Simulation summary

Crystal, Space group, Case, Functional, Remark, Work function [eV]
Al3FeZr3Si2, No. 189, "(10-10) surface plane, 5.7 Å film", HSE06, -, 3.6
NiCoIr2, No. 119, "(100) surface plane, 3.6 Å film", r2SCAN, -, 5.1
Mn4GaAl5, C2/m, "(010) surface, 7.9 Å film", r2SCAN+rVV10, -, 4.6
WNbSSe3, No. 31, "nanosheet, 4 layers", optB88-vdW, doubtful, 5.8
HfAl, -, "(110) film, about 12 Å thick, with Ta for the outermost Hf", LDA, -, 4.1
YPdBi2, P4/nmm, "(101) surface, 8.2 Å film", LDA, -, 4.4
Bi2In3Sr2, No. 12, "(110) surface plane, 9.5 Å film", r2SCAN, -, 3.2
BaZn2, Imma, "(110) surface, 10.5 Å film", HSE06, -, 2.7